Simulation summary

crystal & space group & case & method & remark & E$_{form}$ [eV per atom] \\
\hline
RbLiCuP & P21/m & - & PET-OMat-S (machine-learned potential) & - & -0.42 \\
InGaAl8As4Sb6 & Pm & - & TPSS & doubtful: it includes the strain energy of another functional's geometry & -0.21 \\
CoRhAs$_2$ & Pmc2$_1$, #26 & - & hybrid DFT (HSE06) & - & -0.40 \\
Nb$_2$CrRu & Fm$\bar{3}$m, #225 & - & WC & doubtful: it includes the strain energy of another functional's geometry & -0.14 \\
CaAsP & Pna2$_1$, #33 & - & mBEEF & doubtful: it includes the strain energy of another functional's geometry & -0.73 \\
Ba$_3$Cu$_2$P$_4$ & C2/m, #12 & - & PET-OMat-S (machine-learned potential) & - & -0.71 \\
Ga$_5$Al$_2$N$_7$ & Imm2, #44 & 48% unlike-species pairs, Imm2 ordering & PET-OMAD-S (machine-learned potential) & - & -0.86 \\
HgBe$_2$SeTe$_2$ & C222, #21 & - & DFT (PBEsol) & - & -0.15 \\
TaNbCr$_2$Mo$_2$ & Imm2, #44 & - & PET-OMat-S (machine-learned potential) & - & 0.01 \\
Cd$_3$HgS$_3$Se & P4/mmm, #123 & - & SOGGA & doubtful: it includes the strain energy of another functional's geometry & -0.38 \\
SrCuO6I & P-31m & - & DFT (LDA) & doubtful: it includes the strain energy of another functional's geometry & -0.99 \\
cobalt monogermanide & F$\bar{4}$3m, #216 & - & DFT (PBEsol) & - & 0.53 \\